First-principles data

* zirconium (P6$_3$/mmc, hexagonal), interstitial zinc diffusion: r²SCAN magnetic moment of Zn (at the transition state) 0 μB, relaxation volume (at the transition state) 16.2 Å³, shortest Zn-Zr distance (at the transition state) 2.53 Å
* ZrC (Fm-3m), Zn migration by the vacancy mechanism, on C's site, paired with a vacancy of C: r²SCAN magnetic moment of Zn (in the lowest state) 0 μB, relaxation volume (in the lowest state) 12.7 Å³, shortest Zn-Zr distance (in the lowest state) 2.56 Å